Compound, Method, Remark, 0 K thermochemical limit for the reaction [eV]
electron-attachment-induced fragmentation of vapor-phase SeOCl2 into SeOCl⁻ and neutral Cl, ωB97M-V//ωB97X-D3(BJ), not checked against measurements; a ground state's spin is unsure, 0.03
dipolar dissociation (DD) channel e⁻ + AlHFCl → F⁻ + [AlHCl]⁺ + e⁻ (gas phase), r2SCAN-D4//ωB97X-D3(BJ), not checked against measurements, 10.88
EI fragmentation InF(NH2)2 + e⁻ → [NH2]⁺ + InF(NH2) + 2e⁻ (gas phase), PBE0-D3(BJ)//ωB97X-D3(BJ), not checked against measurements, 13.92
the gas-phase dissociative ionization e⁻ + RuH(CO)4 → Ru(CO)4 + H⁺ + 2 e⁻, ωB97M-V//ωB97X-D3(BJ), not checked against measurements, 15.88
gas-phase dissociative electron attachment e⁻ + ZnMe(SiH3) → Zn(SiH3)⁻ + CH3, CCSD(T)//ωB97X-D3(BJ), not checked against measurements, 1.79
the gas-phase ion-pair formation e⁻ + Si(SiH3)F2 → SiF2⁻ + SiH3⁺ + e⁻, CCSD(T)//ωB97X-D3(BJ), not checked against measurements, 8.99
the gas-phase dissociative electron attachment e⁻ + PdI → Pd⁻ + I, r2SCAN-D4//ωB97X-D3(BJ), "not checked against measurements; includes a large, rough spin-orbit shift", 1.64
dissociative electron capture by Co(NO) to form Co + NO⁻ in the gas phase, CCSD(T)//ωB97X-D3(BJ), not checked against measurements; a ground state's spin is unsure; lacks the spin-orbit correction, 1.27